crystal & space group & theory & absorptive part of the interband relative permittivity at 0.5 eV & absorptive part of the interband relative permittivity at 0.75 eV & absorptive part of the interband relative permittivity at 1 eV & absorptive part of the interband relative permittivity at 1.25 eV & absorptive part of the interband relative permittivity at 1.5 eV & absorptive part of the interband relative permittivity at 2 eV \\
\hline
CaAuGa$_3$ & I4mm & r2SCAN & 28 & 12 & 12 & 18 & 29 & 24 \\